r²SCAN gives L12 Ni₃Cu a C_abs/V of a small sphere in water (400–700 nm) of 18 μm²/μm³ and a C_abs/V of a small sphere in water (700–1350 nm) of 3.5 μm²/μm³.
r²SCAN predicts that K₂PtPaO₆ [Fm-3m, #225] has a C_abs/V of a small sphere in water (400–700 nm) of 0.87 μm²/μm³ and a C_abs/V of a small sphere in water (700–1350 nm) of 5.6 μm²/μm³.
r²SCAN gives Fe3Al [Immm] a C_abs/V of a small sphere in water (400–700 nm) of 18 μm²/μm³ and a C_abs/V of a small sphere in water (700–1350 nm) of 6.0 μm²/μm³.
r²SCAN predicts that Ca₃Zn₉Si₂ [Immm, #71] has a C_abs/V of a small sphere in water (400–700 nm) of 15 μm²/μm³ and a C_abs/V of a small sphere in water (700–1350 nm) of 4.2 μm²/μm³.
r²SCAN+rVV10 predicts that RbP [Pnma, #62] has a C_abs/V of a small sphere in water (400–700 nm) of 13 μm²/μm³ and a C_abs/V of a small sphere in water (700–1350 nm) of 6.5 μm²/μm³.
r²SCAN gives Ca2MgAg3Sn4 [P-4m2] a C_abs/V of a small sphere in water (400–700 nm) of 17 μm²/μm³ and a C_abs/V of a small sphere in water (700–1350 nm) of 5.4 μm²/μm³.
r²SCAN gives CaAu₆Ge₂ [P4/mmm, #123] a C_abs/V of a small sphere in water (400–700 nm) of 18 μm²/μm³ and a C_abs/V of a small sphere in water (700–1350 nm) of 5.5 μm²/μm³.
r²SCAN gives CaAgSi2 [Cmcm] a C_abs/V of a small sphere in water (400–700 nm) of 15 μm²/μm³ and a C_abs/V of a small sphere in water (700–1350 nm) of 9.9 μm²/μm³.
r²SCAN predicts that TiNbGe₂As₂ [P4mm, #99] has a C_abs/V of a small sphere in water (400–700 nm) of 6.4 μm²/μm³ and a C_abs/V of a small sphere in water (700–1350 nm) of 4.0 μm²/μm³.
r²SCAN gives GaW₄S₈ [F-43m, #216] a C_abs/V of a small sphere in water (400–700 nm) of 5.3 μm²/μm³ and a C_abs/V of a small sphere in water (700–1350 nm) of 0.84 μm²/μm³.
r²SCAN gives Nb₄Zn [Fmmm, #69] a C_abs/V of a small sphere in water (400–700 nm) of 14 μm²/μm³ and a C_abs/V of a small sphere in water (700–1350 nm) of 3.8 μm²/μm³.
r²SCAN gives Sr3Ir2Ga4 [C2/m] a C_abs/V of a small sphere in water (400–700 nm) of 19 μm²/μm³ and a C_abs/V of a small sphere in water (700–1350 nm) of 6.5 μm²/μm³.
r²SCAN predicts that Sc4Rh2PdSn [R-3m] has a C_abs/V of a small sphere in water (400–700 nm) of 19 μm²/μm³ and a C_abs/V of a small sphere in water (700–1350 nm) of 8.0 μm²/μm³.
r²SCAN predicts that CaLaCu₂Ge₄ [Amm2, #38] has a C_abs/V of a small sphere in water (400–700 nm) of 16 μm²/μm³ and a C_abs/V of a small sphere in water (700–1350 nm) of 5.6 μm²/μm³.
r²SCAN+rVV10 gives BiSb₂As [R3m, #160] a C_abs/V of a small sphere in water (400–700 nm) of 7.1 μm²/μm³ and a C_abs/V of a small sphere in water (700–1350 nm) of 2.8 μm²/μm³.
r²SCAN gives Y₂Ni₃AlGe₄ [P-4m2, #115] a C_abs/V of a small sphere in water (400–700 nm) of 15 μm²/μm³ and a C_abs/V of a small sphere in water (700–1350 nm) of 7.5 μm²/μm³.
r²SCAN gives Pt₂MnAl [P4/mmm, #123] a C_abs/V of a small sphere in water (400–700 nm) of 13 μm²/μm³ and a C_abs/V of a small sphere in water (700–1350 nm) of 3.7 μm²/μm³.
r²SCAN+rVV10 predicts that BiP [C2/m, #12] has a C_abs/V of a small sphere in water (400–700 nm) of 26 μm²/μm³ and a C_abs/V of a small sphere in water (700–1350 nm) of 2.8 μm²/μm³.
r²SCAN+rVV10 predicts that BiIrTe [P2₁/c, #14] has a C_abs/V of a small sphere in water (400–700 nm) of 7.9 μm²/μm³ and a C_abs/V of a small sphere in water (700–1350 nm) of 1.7 μm²/μm³.
r²SCAN predicts that CaCr₂As₂ [I4/mmm, #139] has a C_abs/V of a small sphere in water (400–700 nm) of 15 μm²/μm³ and a C_abs/V of a small sphere in water (700–1350 nm) of 10 μm²/μm³.
r²SCAN gives Nb4Rh3Ir [Pmmm] a C_abs/V of a small sphere in water (400–700 nm) of 9.3 μm²/μm³ and a C_abs/V of a small sphere in water (700–1350 nm) of 5.3 μm²/μm³.
r²SCAN gives Ca₃Pt₇B₂ [R-3m, #166] a C_abs/V of a small sphere in water (400–700 nm) of 20 μm²/μm³ and a C_abs/V of a small sphere in water (700–1350 nm) of 3.7 μm²/μm³.
r²SCAN+rVV10 predicts that La4AsP2S [Imma] has a C_abs/V of a small sphere in water (400–700 nm) of 9.9 μm²/μm³ and a C_abs/V of a small sphere in water (700–1350 nm) of 9.2 μm²/μm³.
r²SCAN gives MgNbNiIr [F-43m] a C_abs/V of a small sphere in water (400–700 nm) of 9.8 μm²/μm³ and a C_abs/V of a small sphere in water (700–1350 nm) of 4.3 μm²/μm³.